Simulation summary

DFT (PBEsol) run on AgIn2Sn2 (I4mm, tetragonal), neutral In vacancy (V_In) (next to 4 Ag, 4 In and 4 Sn), vs. pure elements, 25 atoms/cell finished: E_f = 0.33 eV
r2SCAN meta-GGA run on BaPdGeSi2 (I4mm), neutral Pd-on-Si antisite, 45-atom cell, from the pure elements finished: E_f = -0.11 eV
HSE06 hybrid DFT run on Hf3Pt2PdZnIn2 (Cm), neutral Zn interstitial, 27-atom cell, from the pure elements (remark: doubtful: it includes the strain energy of another functional's geometry) finished: E_f = 2.57 eV
DFT (PBEsol) run on Pd5Ag4Zn (P4/mmm, tetragonal), neutral Pd vacancy (V_Pd) (site 3 of 3), vs. pure elements, 40 atoms/cell finished: E_f = 1.26 eV
r2SCAN+D3(BJ) run on Zn2GeO4 (R-3), neutral Ge vacancy, 42-atom cell, from the pure elements finished: E_f = 10.27 eV
r2SCAN meta-GGA run on LaNiO6At (P312, trigonal), neutral F interstitial defect (F_i), vs. pure elements, 27 atoms/cell finished: E_f = -1.77 eV
PET-OMat-S (machine-learned potential) run on CuAlSeTe (I212121, orthorhombic), neutral Se vacancy (V_Se), vs. pure elements, 32 atoms/cell finished: E_f = 2.86 eV
r2SCAN+SOC run on Ta3MoAs4P4 (Cm, monoclinic), neutral As vacancy (V_As) (site 2 of 4), vs. pure elements, 36 atoms/cell (remark: doubtful: it includes the strain energy of another functional's geometry) finished: E_f = 1.38 eV
HSE06 hybrid DFT run on Zr5Si3N (P-31m, trigonal), neutral N vacancy (V_N), vs. pure elements, 54 atoms/cell (remark: doubtful: it includes the strain energy of another functional's geometry) finished: E_f = 3.02 eV
HSE06 hybrid DFT run on Ba2Pd3In (R-3m, rhombohedral), neutral In vacancy (V_In), vs. pure elements, 24 atoms/cell (remark: doubtful: it includes the strain energy of another functional's geometry) finished: E_f = 1.48 eV
r2SCAN meta-GGA run on Ca2AgGa5 (P21/m, monoclinic), neutral C interstitial defect (C_i), vs. pure elements, 32 atoms/cell finished: E_f = 2.51 eV
r2SCAN meta-GGA run on ZrNbSb (I4/mmm), neutral Zr-on-Nb antisite, 30-atom cell, from the pure elements finished: E_f = -0.38 eV
HSE06 hybrid DFT run on ordered InAs0.2Sb0.8 (Cm, monoclinic), neutral Sb vacancy (V_Sb) (site 2 of 4), vs. pure elements, 30 atoms/cell (remark: doubtful: it includes the strain energy of another functional's geometry) finished: E_f = 2.83 eV
r2SCAN meta-GGA run on YScSe2 (P-3m1), neutral Sc-on-Y antisite, 36-atom cell, from the pure elements finished: E_f = 0.40 eV
HSE06 hybrid DFT run on PdAu14In (Amm2, orthorhombic), neutral H interstitial defect (H_i), vs. pure elements, 32 atoms/cell (remark: doubtful: it includes the strain energy of another functional's geometry) finished: E_f = 0.62 eV
HSE06 hybrid DFT run on SrMg5Zn2 (Immm, orthorhombic), neutral Mg vacancy (V_Mg) (10-fold site), vs. pure elements, 24 atoms/cell (remark: doubtful: it includes the strain energy of another functional's geometry) finished: E_f = 0.96 eV
r2SCAN+D3(BJ)-ATM run on ordered Cs1.5K0.5AgSb (Pm, monoclinic), neutral Sb-on-Ag antisite defect (Sb_Ag), vs. pure elements, 32 atoms/cell finished: E_f = 0.18 eV
r2SCAN+D3(BJ) run on YZnPS, neutral Zn vacancy (V_Zn) in a sheet, vs. pure elements, 32 atoms/cell finished: E_f = 2.38 eV
rVV10 run on SnPt2SSe5 (P3m1), neutral Se vacancy (site 3 of 5), 36-atom cell, from the pure elements finished: E_f = 1.01 eV
DFT (PBEsol) run on MgY3N (Pm-3m, cubic), neutral Y vacancy (V_Y), vs. pure elements, 40 atoms/cell finished: E_f = 2.57 eV
MACE-MPA-0 (machine-learned potential) run on ordered In0.875Al0.125N (P3m1, trigonal), neutral O interstitial defect (O_i), vs. pure elements, 48 atoms/cell finished: E_f = -1.11 eV
HSE06 hybrid DFT run on ordered Ta0.1875Nb0.8125 (Amm2, orthorhombic), neutral Nb vacancy (V_Nb) (site 2 of 7), 32-atom supercell, Ta-rich conditions (remark: doubtful: it includes the strain energy of another functional's geometry) finished: E_f = 2.81 eV
DFT (PBEsol) run on YZnGa2 (P4/mmm, tetragonal), neutral Y self-interstitial (Y_i), vs. pure elements, 32 atoms/cell finished: E_f = -0.42 eV
r2SCAN meta-GGA run on ordered In0.5Al0.5P (P-4m2, tetragonal), neutral P-on-In antisite defect (P_In), vs. pure elements, 32 atoms/cell finished: E_f = 2.76 eV